Task: estimate the r²SCAN result for an In atom (bonded to 6 O; 2.74 Å from the defect) at interstitial H (charge +1; as a hydroxyl; nearest metals Ga at 2.5 Å, In at 2.7 Å, Ga at 2.9 Å, Ga at 3.2 Å and In at 3.2 Å) in amorphous In-Ga oxide (In:Ga = 3:1) (remark: not checked against measurements; a learned potential made the glass; without the cell's charged background, about 0.2 eV higher per unit of positive charge; with the core hole its sign may differ).
Answer: initial-state In 1s binding-energy shift (relative to its element's mean in the defect-free film) 0.20 eV and initial-state In 1s binding-energy shift (relative to the same atom without the defect) 0.33 eV

Task: estimate the r²SCAN result for an In atom (bonded to 6 O; 3.87 Å from the defect) at an O vacancy holding two H (charge +2; as one H on metal and a hydroxyl; the missing O was bonded to 1 In, 1 Ga and 1 Zn; nearest metals In at 2.0 Å, Ga at 2.0 Å, Zn at 2.5 Å, Zn at 2.9 Å and Ga at 2.9 Å) in a-InGaZnO4 model prepared by cooling at 3 K/ps (remark: not checked against measurements; a learned potential made the glass; without the cell's charged background, about 0.2 eV higher per unit of positive charge; with the core hole its sign may differ).
Answer: initial-state In 1s binding-energy shift (relative to its element's mean in the defect-free film) 0.14 eV and initial-state In 1s binding-energy shift (relative to the same atom without the defect) 0.06 eV

Q: What does r²SCAN give for an In atom (bonded to 6 O; 3.64 Å from the defect) at an O vacancy (charge +2; the missing O was bonded to 2 In and 2 Ga; nearest metals Ga at 2.2 Å, In at 2.6 Å, In at 2.7 Å, Ga at 2.7 Å and Ga at 3.4 Å) in amorphous In-Ga-O with In:Ga = 2:1 (remark: not checked against measurements; a learned potential made the glass; without the cell's charged background, about 0.2 eV higher per unit of positive charge; with the core hole its sign may differ)?
A: The initial-state In 1s binding-energy shift (relative to its element's mean in the defect-free film) is 0.20 eV and the initial-state In 1s binding-energy shift (relative to the same atom without the defect) is 0.06 eV.

Task: estimate the r²SCAN result for an In atom (bonded to 5 O; 3.30 Å from the defect) at an O vacancy holding two H (charge +2; as one H on metal and a hydroxyl; the missing O was bonded to 2 In and 2 Zn; nearest metals In at 2.0 Å, Zn at 2.2 Å, In at 2.4 Å, Zn at 2.7 Å and Zn at 3.1 Å) in amorphous InGaZnO_x (In/Ga/Zn molar ratio 3/1/1) (remark: not checked against measurements; a learned potential made the glass; without the cell's charged background, about 0.2 eV higher per unit of positive charge; with the core hole its sign may differ).
Answer: initial-state In 1s binding-energy shift (relative to its element's mean in the defect-free film) 0.47 eV and initial-state In 1s binding-energy shift (relative to the same atom without the defect) 0.11 eV

Q: What does r²SCAN give for an In atom (neighbours O at 2.08, 2.09, 2.17, 2.24, 2.37 and 2.40 Å; nearest metal In at 3.01 Å) in amorphous InGaZnO_x (In/Ga/Zn molar ratio 4/2/3) (defect-free, quenched sample 2) (remark: not checked against measurements; a learned potential made the glass)?
A: The initial-state In 1s binding-energy shift (relative to its element's mean in the defect-free film) is 0.23 eV.

Q: What does r²SCAN give for an In atom (bonded to 5 O; 3.65 Å from the defect) at interstitial H (charge +1; as a hydroxyl; nearest metals In at 2.6 Å, In at 2.6 Å, Ga at 2.7 Å, In at 3.1 Å and Zn at 3.2 Å) in amorphous InGaZnO_x (In/Ga/Zn molar ratio 10/1/1) (remark: not checked against measurements; a learned potential made the glass; without the cell's charged background, about 0.2 eV higher per unit of positive charge; with the core hole its sign may differ)?
A: The initial-state In 1s binding-energy shift (relative to its element's mean in the defect-free film) is 0.19 eV and the initial-state In 1s binding-energy shift (relative to the same atom without the defect) is 0.00 eV.

Q: What does r²SCAN give for an In atom (bonded to 6 O; 2.29 Å from the defect) at an O vacancy holding one H (charge -1; as H on metal; the missing O was bonded to 2 In and 2 Ga; nearest metals In at 2.0 Å, In at 2.3 Å, Ga at 2.3 Å, Ga at 2.3 Å and In at 2.9 Å) in amorphous InGaZnO_x (In/Ga/Zn molar ratio 3/2/1) (remark: not checked against measurements; a learned potential made the glass; it may ionize in a larger cell; metals trap two of the electrons, and in HSE06 such forms are almost never as stable as charge +1; without the cell's charged background, about 0.2 eV higher per unit of positive charge; with the core hole its sign may differ)?
A: The initial-state In 1s binding-energy shift (relative to its element's mean in the defect-free film) is 0.53 eV and the initial-state In 1s binding-energy shift (relative to the same atom without the defect) is 0.38 eV.

Task: estimate the r²SCAN result for an In atom (bonded to 5 O and 1 H; to 6 O without the defect; 2.05 Å from the defect) at an O vacancy holding one H (charge +1; as H on metal; the missing O was bonded to 3 In and 1 Ga; nearest metals Ga at 1.8 Å, In at 2.3 Å, In at 2.4 Å, Ga at 3.2 Å and In at 3.3 Å) in amorphous In-Ga-O with In:Ga = 1:1 (remark: not checked against measurements; a learned potential made the glass; without the cell's charged background, about 0.2 eV higher per unit of positive charge; with the core hole its sign may differ).
Answer: initial-state In 1s binding-energy shift (relative to its element's mean in the defect-free film) 0.42 eV and initial-state In 1s binding-energy shift (relative to the same atom without the defect) 0.24 eV

Q: What does r²SCAN give for an In atom (with a share of the trapped electrons; neighbours O at 2.12, 2.12, 2.13 and 2.58 Å; nearest metal In at 2.73 Å; 4.97 Å from the defect) at interstitial H (charge -1; as a hydroxyl; nearest metals In at 2.7 Å, In at 2.8 Å, In at 2.9 Å, Ga at 2.9 Å and Ga at 2.9 Å) in amorphous In-Ga-Zn oxide (In:Ga:Zn = 2:1:1) (remark: not checked against measurements; a learned potential made the glass; metals trap two of the electrons, and in HSE06 such forms are almost never as stable as charge +1; includes a lasting rearrangement of the glass; without the cell's charged background, about 0.2 eV higher per unit of positive charge; with the core hole its sign may differ)?
A: The initial-state In 1s binding-energy shift (relative to its element's mean in the defect-free film) is 0.14 eV and the initial-state In 1s binding-energy shift (relative to the same atom without the defect) is -0.16 eV.

Q: What does r²SCAN give for an In atom (neighbours O at 2.07, 2.19, 2.25, 2.26 and 2.59 Å; H at 1.84 Å; nearest metal In at 3.23 Å; 1.84 Å from the defect) at an O vacancy holding two H (charge 0; as two H on metals; the missing O was bonded to 4 In; nearest metals In at 2.0 Å, In at 2.1 Å, In at 2.9 Å, In at 3.2 Å and In at 3.6 Å) in am-In2O3 (remark: not checked against measurements; a learned potential made the glass; the structure isn't a minimum in HSE06; with the core hole its sign may differ)?
A: The initial-state In 1s binding-energy shift (relative to its element's mean in the defect-free film) is 0.54 eV and the initial-state In 1s binding-energy shift (relative to the same atom without the defect) is 0.27 eV.

Task: estimate the r²SCAN result for an In atom (bonded to 5 O; 2.14 Å from the defect) at an O vacancy (charge +2; the missing O was bonded to 3 In; nearest metals In at 1.9 Å, In at 2.1 Å, In at 2.6 Å, Zn at 2.9 Å and Zn at 3.3 Å) in amorphous In-Zn-O with In:Zn = 1:1 (remark: not checked against measurements; a learned potential made the glass; without the cell's charged background, about 0.2 eV higher per unit of positive charge; with the core hole its sign may differ).
Answer: initial-state In 1s binding-energy shift (relative to its element's mean in the defect-free film) 0.50 eV and initial-state In 1s binding-energy shift (relative to the same atom without the defect) 0.03 eV

Task: estimate the r²SCAN result for an In atom (with a share of the trapped electrons; neighbours O at 2.12, 2.17, 2.26 and 2.28 Å; nearest metal Ga at 2.64 Å; 1.74 Å from the defect) at an O vacancy (charge 0; the missing O was bonded to 1 In and 2 Ga; nearest metals Ga at 1.4 Å, In at 1.7 Å, Ga at 2.9 Å, Zn at 3.3 Å and Ga at 3.4 Å) in amorphous In-Ga-Zn oxide (In:Ga:Zn = 1:2:1) (remark: not checked against measurements; a learned potential made the glass; with the core hole its sign may differ).
Answer: initial-state In 1s binding-energy shift (relative to its element's mean in the defect-free film) -0.07 eV and initial-state In 1s binding-energy shift (relative to the same atom without the defect) 0.01 eV

Task: estimate the r²SCAN result for an In atom (bonded to 5 O; 2.99 Å from the defect) at an O vacancy (charge +2; the missing O was bonded to 1 In, 1 Ga and 2 Zn; nearest metals Zn at 2.1 Å, Zn at 2.1 Å, In at 2.4 Å, Ga at 2.6 Å and In at 3.0 Å) in amorphous InGaZnO_x (In/Ga/Zn molar ratio 2/1/3) (remark: not checked against measurements; a learned potential made the glass; without the cell's charged background, about 0.2 eV higher per unit of positive charge; with the core hole its sign may differ).
Answer: initial-state In 1s binding-energy shift (relative to its element's mean in the defect-free film) -0.21 eV and initial-state In 1s binding-energy shift (relative to the same atom without the defect) 0.02 eV

Q: What does r²SCAN give for an In atom (bonded to 6 O; 2.64 Å from the defect) at interstitial H (charge +1; as a hydroxyl; nearest metals Ga at 2.6 Å, In at 2.6 Å, Ga at 2.7 Å, In at 2.8 Å and In at 3.0 Å) in amorphous InGaZnO_x (In/Ga/Zn molar ratio 2/3/1) (remark: not checked against measurements; a learned potential made the glass; without the cell's charged background, about 0.2 eV higher per unit of positive charge; with the core hole its sign may differ)?
A: The initial-state In 1s binding-energy shift (relative to its element's mean in the defect-free film) is -0.02 eV and the initial-state In 1s binding-energy shift (relative to the same atom without the defect) is 0.32 eV.

Task: estimate the r²SCAN result for an In atom (bonded to 5 O; 3.90 Å from the defect) at an O vacancy holding one H (charge -1; as H on metal; the missing O was bonded to 2 In, 1 Ga and 1 Zn; nearest metals Zn at 1.8 Å, In at 1.8 Å, Zn at 2.5 Å, In at 2.7 Å and In at 3.5 Å) in amorphous InGaZnO_x (In/Ga/Zn molar ratio 4/1/1) (remark: not checked against measurements; a learned potential made the glass; it may ionize in a larger cell; metals trap two of the electrons, and in HSE06 such forms are almost never as stable as charge +1; without the cell's charged background, about 0.2 eV higher per unit of positive charge; with the core hole its sign may differ).
Answer: initial-state In 1s binding-energy shift (relative to its element's mean in the defect-free film) -0.11 eV and initial-state In 1s binding-energy shift (relative to the same atom without the defect) -0.33 eV